crystal  system  theory  remark  result
splitting of CH3C(O)2CHC(CH3)O* into co-products CH3C(CH)O* and CH3C(O)O* on the (111) face of platinum  -  RPBE//rev-vdW-DF2  -  activation barrier from the adsorbed reactant 0.10 eV
the reaction Ni(CH3CH(CH3)NCHCHNC(CH3)CH3)* → Ni* + CH3CH(CH3)NCHCHNC(CH3)CH3* on Ni/Si-terminated NiSi(010) (axes b < a < c)  -  RPBE//rev-vdW-DF2  may include a sideways shift of the top layer, which this method favours; only an estimate, as no saddle converged  activation barrier from the adsorbed reactant 0.81 eV
cyclo[CH2CHCHCHCHCHCHCH]* + * → cyclo[CCHCH2CHCHCHCHCH]* + H* over Rh(100)  -  RPBE//rev-vdW-DF2  -  activation barrier from the adsorbed reactant 0.83 eV
loss of one H atom from adsorbed H2O to the Mo(110) surface, leaving OH* and H*, at a PF3 precoverage of 3.6 per nm²  periodic surface cell of 1.12 square nanometres  RPBE//rev-vdW-DF2  -  activation barrier from the adsorbed reactant 0.32 eV; reverse activation barrier from the separately adsorbed products 1.47 eV; energy of the transition state less that on the clean surface, both relative to the gas -0.46 eV
dissociation of adsorbed CH3CH2I to adsorbed CH2CH2I and H on Ir(111) with 3.1 preadsorbed acetylacetonate ligands per nm²  1.61 nm² cell, acac: acetylacetonate  optB88-vdW//rev-vdW-DF2  the same calculation in rev-vdW-DF2 missed its lab check on clean surfaces' barriers; the layer has a lower arrangement that the search missed; the barrier may be too high, as the path starts above the reactants' lowest state; the layer rearranges into a higher form than its reference, and a lower one may exist; the search may have missed a lower arrangement of the layer  activation barrier from the adsorbed reactant 1.50 eV; energy of the transition state relative to the gas-phase reactant 1.00 eV
reaction Al(CH3)3* → Al(CH3)2* + CH3* on Al/Ni-terminated NiAl(110) precovered with 3.0 Me-amd per nm²  1.64 nm² cell, Me-amd: N,N'-dimethylacetamidinate  rev-vdW-DF2  this method missed its lab check on clean surfaces' barriers; the saddle has no imaginary mode on a rigid slab  activation barrier from the adsorbed reactant 1.10 eV; reverse activation barrier from the separately adsorbed products 1.17 eV; energy of the transition state relative to the gas-phase reactant 0.66 eV
SiH2N(CH3)2–H bond-breaking step SiH3N(CH3)2* → SiH2N(CH3)2* + H* on Ni-terminated δ-Ni2Si(100) (b < a < c) with 5.7 Cl nm⁻² preadsorbed  periodic surface cell of 1.05 square nanometres  RPBE//rev-vdW-DF2  the layer rearranges into a higher form than its reference, and a lower one may exist; it may split as it lands; the top lies below the separated reactants or products  activation barrier from the adsorbed reactant -0.01 eV
reaction Al(N(CH3)2)2(MeCp)* → Al(N(CH3)2)2* + (MeCp)* on Al-terminated D023-ZrAl3(110)  -  optB88-vdW//rev-vdW-DF2  the same calculation in rev-vdW-DF2 missed its lab check  activation barrier from the adsorbed reactant 0.50 eV; energy of the transition state relative to the gas-phase reactant -2.62 eV
reaction Ti(N(CH3)2)3(Cp)* → Ti(cyclo[CCHCHCHCH])(N(CH3)2)3* + H* on Si/Ti-terminated C54-TiSi2(131) (axes a < b < c)  -  r2SCAN+rVV10//rev-vdW-DF2  the same calculation in rev-vdW-DF2 missed its lab check; an adsorbate's ring lies on the surface, and has nearly left its metal; the barrier may be too low, as DFT didn't follow the whole path  activation barrier from the adsorbed reactant 0.09 eV
reaction AlCpCl2* → AlCpCl* + Cl* on Al/Cu-terminated θ-CuAl2(101)  -  rev-vdW-DF2  this method missed its lab check  activation barrier from the adsorbed reactant 0.09 eV; energy of the transition state relative to the gas-phase reactant -1.58 eV
the reaction SiCl2I* → SiClI* + Cl* on Si/Ti-terminated Ti5Si3(0001)  -  rev-vdW-DF2  this method missed its lab check; the program warned about an electronic state; the barrier may be too low, as DFT didn't follow the whole path  activation barrier from the adsorbed reactant 0.58 eV
splitting of Ru(CO)5* into Ru(CO)4* and CO* on the (0001) face of ruthenium with preadsorbed oxygen at 5.0 × 10¹⁴ cm⁻²  periodic surface cell of 1.59 square nanometres  rev-vdW-DF2  this method missed its lab check on clean surfaces' barriers; a ligand is bound by another atom than usual; an adsorbed state may be short-lived  activation barrier from the adsorbed reactant 0.01 eV